Calculated properties

| Compound | Space group | Case | Method | Refractive index at 589 nm on HSE06's bands | Birefringence at 589 nm on HSE06's bands |
|---|---|---|---|---|---|
| Ca5(BO3)3F | Cm | wavelength: 589 | hybrid DFT (HSE06) | 1.64 | 0.041 |